crystal, case, functional, remark, average effective coordination number of Y, average Y–ligand distance in the first coordination shell [Å], avg. Y partial charge (Bader) [e], closest Y···Y contact distance [Å], separation of the closest Y–V_O pair [Å], average change in host bond vectors far from the dopant sites [Å]
"substrate-free cubic CeO₂ film (Fm-3m fluorite phase, (111) orientation, 6 cation layers)", "1×2 cell, bare, doped with 2 Y for Ce and 1 O vacancy per 102 Å² cell, dopants in the middle layers", r2SCAN+rVV10, not checked against measurements, 6.95, 2.311, 2.23, 4.08, 2.50, 0.02